Computed values

- YAg2 (I4/mmm), (103) surface: r2SCAN+rVV10 surface formation energy 1.5 J m⁻²
- KZn₄As₂P (R3̄m, #166): r2SCAN+rVV10 B_0 53 GPa
- MgHgSi₂As₄ (I4̄2m, #121): r2SCAN+rVV10 modulus of rigidity (G) 31 GPa, Young modulus 80 GPa
- Ho₂Ni₂In (P4/mbm, #127): r2SCAN (remark: 4f moments left out) net magnetic moment μ 0.0 μB per atom
- Ba₁₅Cu₃₂SnO₃₂ (I4̄m2, #119): HSE06 average volume per atom 17 Å3/atom
- VNi (I4₁/amd, #141): r2SCAN energy cost of the most favourable interchange of two atoms of different species 0.13 eV
- zirconia (ZrO₂) (Pca2₁, #29), Ti at the Zr position (Ti_Zr): r2SCAN, against HSE06's band edges depth of the donor charge transition level from the CBM 4.61 eV, defect acceptor level above the valence band edge 4.01 eV, deepest defect level measured from the nearest band edge 1.48 eV
- MnAl₇W₁₂O₄₈ (P1, #1): r2SCAN (remark: the magnetic order is undecided) net magnetic moment μ 0.1 μB per atom
- Sc₁₁Nb₃O₂₄ (P1, #1): HSE06 calculated band gap 4.8 eV
- (1 1 1̄) Cu₁₆Hg₈AuSi₇Te₂₄S₈ surface (P1, #1): r2SCAN+rVV10 surface formation energy 0.5 J m⁻²
- Ca₇NbSi₂N₉ (P1̄, #2): HSE06 calculated band gap 2.2 eV
- stannite Cu₂BeSnS₄: r2SCAN+rVV10 net magnetic moment μ 0.0 μB per atom
- Ca₂₃Hf₄GeO₃₂ (Cm, #8): r2SCAN average volume per atom 14 Å3/atom
- NaSmO₂ (I4₁/amd, #141): r2SCAN ΔH_f -2.9 eV per atom
- Zr₂SnO₂ (I4/mmm, #139): r2SCAN+rVV10 B_0 145 GPa
- FeIn₈V₇O₃₂ (Fmm2, #42): r2SCAN modulus of rigidity (G) 44 GPa, Young modulus 112 GPa